DFT results

formula; symmetry; case; method; result
ThSi2-type YSi2; I41/amd; +3% uniaxial strain along [100]; DFT-HSE06; "density of states within about 0.2 eV of the Fermi level 0.309 states/eV per atom; energy relative to the unstrained cell 2.868 meV/atom; uniaxial stress, positive in tension 1.762 GPa"
rock-salt GaTe; Fm-3m; -3% uniaxial strain along [111], other dimensions held; HISS+SOC; lowest optical phonon at the zone centre (negative if imaginary) 70.92 cm⁻¹